First-principles data

MgIr2O6 (P321)
functional: r2SCAN
cell volume per atom: 10 Å³/atom